Computed values

1. Li5Sn2 [R-3m]: DFT-PBE density 3.56 g/cm³, energy above competing phases 2 meV/atom, cohesive energy 2.46 eV/atom, states at Fermi level 0.17 per eV per atom [measured: density = 3.54 g/cm³ (rhombohedral, from lattice constants)]
2. C5H2N2Cl6 [C2]: r2SCAN+D4 density 1.94 g/cm³, energy above competing phases 138 meV/atom
3. TaCl4 (tantalum tetrachloride) [Immm]: DFT-PBE density 3.40 g/cm³, energy above competing phases 17 meV/atom, cohesive energy 4.13 eV/atom [measured: TaCl4 (phase not stated): density = 4.35 g/cm³]
4. MnHfF6 [R-3]: r2SCAN+U density 4.46 g/cm³, energy above competing phases -2 meV/atom [measured: MnHfF6 (Fm-3m): density = 4.25 g/cm³ (X-ray density, X-ray powder diffraction)]
5. NaFe2OF5 [Imm2]: r2SCAN+U density 3.60 g/cm³, energy above competing phases 58 meV/atom
6. CsTlHfO3 [Cmcm]: DFT-r2SCAN density 7.05 g/cm³, energy above competing phases 29 meV/atom, cohesive energy 5.38 eV/atom
7. FePd2Te2 [Ibam]: DFT-r2SCAN density 7.91 g/cm³, energy above competing phases 75 meV/atom, cohesive energy 3.71 eV/atom, states at Fermi level 0.43 per eV per atom
8. VO (vanadium monoxide) [Cmcm]: DFT-r2SCAN density 5.65 g/cm³, cohesive energy 5.96 eV/atom [measured: VO (cubic, Fm-3m): cohesive energy = 6.1555 eV per atom (0 K); VO (rock-salt, Fm-3m): density = 5.758 g/cm³ (287 K)]
9. LiBeAl2 [Cmcm]: DFT-r2SCAN density 1.93 g/cm³, cohesive energy 3.17 eV/atom, states at Fermi level 0.28 per eV per atom
10. Ba3As2S8 [C2]: DFT-r2SCAN density 3.82 g/cm³, energy above competing phases 11 meV/atom, cohesive energy 4.03 eV/atom
11. LiRaLaTe3 [Cmcm]: DFT-PBE density 5.75 g/cm³, cohesive energy 3.92 eV/atom
12. VNiSi [Pnma]: DFT-r2SCAN density 6.25 g/cm³, energy above competing phases -51 meV/atom, cohesive energy 5.28 eV/atom, states at Fermi level 0.24 per eV per atom
13. Co2IBr3 [P2221]: DFT-r2SCAN density 4.15 g/cm³, cohesive energy 3.00 eV/atom
14. DyLuS3 [R3]: DFT-r2SCAN density 5.64 g/cm³
15. LaPtSb [P63mc]: DFT-PBE density 9.85 g/cm³, energy above competing phases -78 meV/atom, cohesive energy 5.33 eV/atom, states at Fermi level 0.20 per eV per atom
16. Pb2CoWO6 [C2/m]: DFT-r2SCAN density 9.87 g/cm³, energy above competing phases 48 meV/atom, cohesive energy 5.23 eV/atom
17. LaGaSb2 [C2221]: DFT-PBE density 6.66 g/cm³, energy above competing phases 18 meV/atom, cohesive energy 3.76 eV/atom, states at Fermi level 0.28 per eV per atom
18. Fe3Si2Te6 [P-31c]: DFT-r2SCAN density 5.67 g/cm³, energy above competing phases 113 meV/atom, cohesive energy 3.37 eV/atom
19. CsLaCu2Se4 [Pc]: r2SCAN+rVV10 density 5.88 g/cm³, cohesive energy 4.09 eV/atom
20. LuBiF6 [P21/m]: DFT-r2SCAN density 8.04 g/cm³, energy above competing phases 6 meV/atom, cohesive energy 4.98 eV/atom
21. LaAuSn [P63mc]: DFT-r2SCAN density 8.63 g/cm³, cohesive energy 4.33 eV/atom, states at Fermi level 0.51 per eV per atom
22. Ni2B (dinickel boride) [I41/amd]: DFT-r2SCAN density 7.44 g/cm³, energy above competing phases 315 meV/atom, cohesive energy 5.14 eV/atom, states at Fermi level 0.53 per eV per atom [measured: Ni2B (CuAl2 type, I4/mcm): density = 7.9 g/cm³]
23. La2O2Se [I4/mmm]: r2SCAN+rVV10 density 6.34 g/cm³, cohesive energy 6.80 eV/atom
24. Ba5IrGeBi [Fmmm]: DFT-r2SCAN density 6.34 g/cm³, cohesive energy 3.60 eV/atom